Calculated properties

With BEEF-vdW, we obtain for HfZrCl4 [Pm] a mixing energy relative to ZrCl2 and HfCl2 in the R3m structure of -0.325 meV atom⁻¹.